DFT results

(101) face of low-cristobalite SiO₂ carrying 4.9 F atoms per nm², recoil ejection of F from the surface, outermost F held by 1 F-Si bond to the surface, knocked at 50° to the outward normal with a random open azimuth, 8.901 eV recoil, single trajectory, 1.63 nm² slab cell, 0 K | r²SCAN molecular dynamics | F rise (t = 10.42 fs) 0.54 Å | F rise (t = 26.93 fs) 1.03 Å | F rise (t = 54.54 fs) 1.54 Å | F rise (t = 78.94 fs) 2.00 Å | F rise (t = 106.19 fs) 2.54 Å